First-principles data

HSE run on CaIr2B2 (Fddd), (010) surface, 9.2 Å film finished: calculated band gap = 0.00 eV
r²SCAN0 run on MgCdZn4Te6 (No. 156) finished: calculated widest gap near the Fermi level = 2.853 eV, calculated gap between filled and empty levels = 2.853 eV